Ga2 Nb3 Ta3 (Pmm2, orthorhombic) / PBEsol / longest Nb–neighbour distance in the first coordination sphere: 3.173 angstrom
As1 Nb6 P5 (Imm2, orthorhombic), uniaxial strain ε = +1.6% along [010] / PBEsol / longest Nb–neighbour distance in the first coordination sphere: 2.589 angstrom / mean transverse normal strain: -0.513 %
Hf5 N6 Nb1 (C2/m, monoclinic), under biaxial strain of -0.75% in the (001) plane / PBE / longest Nb–neighbour distance in the first coordination sphere: 2.301 angstrom / relative change in the (001) interplanar spacing: 0.606 %
Ta2NbSi6 (C222), -1% biaxial strain in the (001) plane / PBEsol / longest Nb–neighbour distance in the first coordination sphere: 2.780 angstrom / relative change in the (001) interplanar spacing: 0.358 %
VNbO4 (P21), +3% uniaxial strain along [100] / PBEsol / longest Nb–neighbour distance in the first coordination sphere: 2.001 angstrom / mean transverse normal strain: -1.101 %
Nb1 O5 V1 (Pmn2$_{1}$, orthorhombic), uniaxial strain ε = -1% along [010] / r2SCAN / longest Nb–neighbour distance in the first coordination sphere: 1.947 angstrom / mean transverse normal strain: 0.166 %
N3 Nb2 Ta1 (Pmn2$_{1}$, orthorhombic), under biaxial strain of +1.6% in the (001) plane / r2SCAN / longest Nb–neighbour distance in the first coordination sphere: 2.262 angstrom / relative change in the (001) interplanar spacing: -0.856 %
Ge2 Nb1 Si2 W1 (Cm, monoclinic), under biaxial strain of -2% in the (001) plane / PBEsol / longest Nb–neighbour distance in the first coordination sphere: 2.718 angstrom / relative change in the (001) interplanar spacing: 1.419 %
Hf1 N5 Nb2 Zr2 (Immm, orthorhombic), under biaxial strain of +1% in the (001) plane / PBEsol / longest Nb–neighbour distance in the first coordination sphere: 2.262 angstrom / relative change in the (001) interplanar spacing: -0.836 %
Al3 Co2 Nb1 Ti2 (Pmm2, orthorhombic), uniaxial strain ε = -3.6% along [100] / PBE / longest Nb–neighbour distance in the first coordination sphere: 2.855 angstrom / mean transverse normal strain: 1.452 %
Hf2 Nb1 O8 Zr1 (Amm2, orthorhombic), under biaxial strain of +0.5% in the (010) plane / PBEsol / longest Nb–neighbour distance in the first coordination sphere: 2.355 angstrom / relative change in the (010) interplanar spacing: -0.401 %
Ge2 Nb1 O6 Sc1 (Amm2, orthorhombic), under biaxial strain of -1% in the (001) plane / PBE / longest Nb–neighbour distance in the first coordination sphere: 2.004 angstrom / relative change in the (001) interplanar spacing: 1.162 %
Mo1 Nb1 Si6 W1 (Imm2, orthorhombic), pressurized to 4 GPa / r2SCAN / longest Nb–neighbour distance in the first coordination sphere: 2.648 angstrom / volumetric change: -1.832 %
NbRh (Pmma), -1% uniaxial strain along [010] / r2SCAN / longest Nb–neighbour distance in the first coordination sphere: 3.008 angstrom / mean transverse normal strain: 0.269 %
ZrNbP (Pnma), +2.4% biaxial strain in the (001) plane / PBEsol / longest Nb–neighbour distance in the first coordination sphere: 2.806 angstrom / relative change in the (001) interplanar spacing: -1.438 %
niobium(V) oxide (Cmmm, orthorhombic) / PBE / longest Nb–neighbour distance in the first coordination sphere: 2.250 angstrom
NbCoAl (Amm2), +0.5% uniaxial strain along [010] / PBEsol / longest Nb–neighbour distance in the first coordination sphere: 3.257 angstrom / mean transverse normal strain: -0.110 %
Ta3NbO10 (Pmm2), +2% biaxial strain in the (100) plane / PBE / longest Nb–neighbour distance in the first coordination sphere: 2.298 angstrom / relative change in the (100) interplanar spacing: -0.327 %
Mo2 Nb1 Ta2 W1 (Cmm2, orthorhombic), under biaxial strain of -0.5% in the (100) plane / r2SCAN / longest Nb–neighbour distance in the first coordination sphere: 2.812 angstrom / relative change in the (100) interplanar spacing: 0.454 %
Hf1 Nb2 O8 Zr1 (Pmm2, orthorhombic) / PBEsol / longest Nb–neighbour distance in the first coordination sphere: 2.378 angstrom
Nb3 Ni4 Si4 W1 (Pm, monoclinic), under biaxial strain of -2.4% in the (001) plane / PBEsol / longest Nb–neighbour distance in the first coordination sphere: 3.490 angstrom / relative change in the (001) interplanar spacing: 2.424 %
Lu2 Nb1 O8 Ta1 (P2, monoclinic), under biaxial strain of -1.2% in the (010) plane / PBE / longest Nb–neighbour distance in the first coordination sphere: 1.986 angstrom / relative change in the (010) interplanar spacing: 1.816 %
N2 Nb1 Ta1 (Pmmn, orthorhombic), pressurized to 10 GPa / PBE / longest Nb–neighbour distance in the first coordination sphere: 2.221 angstrom / volumetric change: -2.944 %
Nb1 W2 (Fmmm, orthorhombic), under biaxial strain of +2.4% in the (001) plane / PBE / longest Nb–neighbour distance in the first coordination sphere: 2.851 angstrom / relative change in the (001) interplanar spacing: -2.252 %
Nb3Mo3PtAl (Pmm2), -2.25% biaxial strain in the (100) plane / PBEsol / longest Nb–neighbour distance in the first coordination sphere: 3.098 angstrom / relative change in the (100) interplanar spacing: 1.438 %
scandium niobate (Cmmm, orthorhombic) / PBE / longest Nb–neighbour distance in the first coordination sphere: 2.029 angstrom
NbTi3O8 (C2/m), -1.2% uniaxial strain along [100] / PBE / longest Nb–neighbour distance in the first coordination sphere: 2.019 angstrom / mean transverse normal strain: 0.435 %
C1 N3 Nb3 V1 (Pmm2, orthorhombic), uniaxial strain ε = -2% along [010] / PBE / longest Nb–neighbour distance in the first coordination sphere: 2.276 angstrom / mean transverse normal strain: 0.478 %
Nb3 O8 W1 (Immm, orthorhombic), pressurized to 20 GPa / PBEsol / longest Nb–neighbour distance in the first coordination sphere: 2.037 angstrom / volumetric change: -6.291 %
Nb1 Ru4 Ta3 (Pmmm, orthorhombic), pressurized to 3 GPa / r2SCAN / longest Nb–neighbour distance in the first coordination sphere: 3.387 angstrom / volumetric change: -1.141 %
indium niobate (Cmmm, orthorhombic) / PBEsol / longest Nb–neighbour distance in the first coordination sphere: 2.014 angstrom
Nb1 O4 Sb1 (Cmmm, orthorhombic) / PBEsol / longest Nb–neighbour distance in the first coordination sphere: 2.043 angstrom